First-principles data

* Al2As5B2Ga (space group R3m, #160), (11-20)-oriented surface, 7.5-Å-thick slab: r2SCAN+D4 valence band maximum below the vacuum level 5.4 eV